Simulation summary

[transition-state theory on optB88-vdW//r2SCAN+rVV10 (no better than guessing on published processes)] bare Cu(111) surface versus a methylated amorphous SiO2 surface used to model SiOCH, with 2.8 Si-CH3 and 1.4 OH per nm², initial uptake of trimethylaluminium with no inhibitor, 10 Pa precursor partial pressure (remark: r2SCAN+rVV10 missed its lab check on sticking probabilities; first steps on ideal surfaces, not a film's selectivity; one patch of a glass that a learned potential made; the limits are for a further step that takes 1 s or no time; the slab may have a lower form; this approach missed its lab check on selectivity; uptake on Cu(111) may be too high): lower limit of log10 of the uptake rate on Cu(111) over that on SiOCH (150 °C) = -8.7, lower limit of log10 of the uptake rate on Cu(111) over that on SiOCH (250 °C) = -7.9, lower limit of log10 of the uptake rate on Cu(111) over that on SiOCH (350 °C) = -7.1, upper limit of log10 of the uptake rate on Cu(111) over that on SiOCH (150 °C) = 0.0, upper limit of log10 of the uptake rate on Cu(111) over that on SiOCH (250 °C) = -0.1, upper limit of log10 of the uptake rate on Cu(111) over that on SiOCH (350 °C) = -0.3